At the transition-state theory on rev-vdW-DF2//r²SCAN+rVV10 (no better than guessing on published processes) level, the initial uptake of RuO4 after the inhibitor benzotriazole (100 Pa; a layer with a one-molecule gap in each cell wherever it stays) on pristine Ru(0001) compared to a-SiO<sub>2</sub> with a surface OH density of 4.1 per nm² (precursor at 10 Pa) (remark: this method missed its lab check on sticking probabilities; first steps on ideal surfaces, not a film's selectivity; one patch of a glass that a learned potential made; the limits are for a further step that takes 1 s or no time; the slab has a lower form; this approach missed its lab check on selectivity; uptake on Ru(0001) may be too high; uptake on SiO2 is rough) shows a lower limit of log10 of the uptake-rate ratio Ru(0001)/SiO<sub>2</sub> at 150 °C of 7.8, a lower limit of log10 of the uptake-rate ratio Ru(0001)/SiO<sub>2</sub> at 250 °C of 7.0, a lower limit of log10 of the uptake-rate ratio Ru(0001)/SiO<sub>2</sub> at 350 °C of 6.4, an upper bound for the uptake rate on Ru(0001) relative to that on SiO<sub>2</sub>, as log10, at 150 °C of 9.9, an upper bound for the uptake rate on Ru(0001) relative to that on SiO<sub>2</sub>, as log10, at 250 °C of 11.1 and an upper bound for the uptake rate on Ru(0001) relative to that on SiO<sub>2</sub>, as log10, at 350 °C of 11.9.